formula, symmetry, system, functional, result
TiVGeC, P6_3mc, -, r²SCAN, D_calc 6.10 g/cm³; energy relative to the most stable decomposition products 11 meV atom⁻¹; energy of cohesion 5.92 eV per atom; DOS at E_F 0.43 per eV per atom
ScHf2N3 (scandium hafnium nitride), P-3m1, (10-11) facet, r2SCAN+rVV10, work function 2.82 eV
Mg-Rh compound Mg6Rh5, I4/mmm, -, r²SCAN, D_calc 6.51 g/cm³; energy relative to the most stable decomposition products 2 meV atom⁻¹; energy of cohesion 3.86 eV per atom; DOS at E_F 0.41 per eV per atom
Zr-Al-Sn compound Zr5AlSn2, I4/mcm, -, PBEsol, theoretical bandgap energy 0.00 eV
Sr3Sb4O12, Im-3m, -, r²SCAN, V/N 14.1 A^3/atom
Sr7In3N2 (strontium indium nitride), Cmmm, (001) facet, PBEsol, surface energy γ 0.60 J/m2
Fe-Ni compound Fe3Ni2, I4/mmm, -, r²SCAN, D_calc 8.35 g/cm³; energy relative to the most stable decomposition products 16 meV atom⁻¹; energy of cohesion 4.73 eV per atom; DOS at E_F 0.68 per eV per atom
GdMoO4Br, P-1, -, r²SCAN, TDDFT absorption depth at 30.4 nm 21.4 nm; TDDFT absorption depth at 58.4 nm 13.5 nm; TDDFT reflectance at 30.4 nm 0.65 %; TDDFT reflectance at 58.4 nm 3.88 %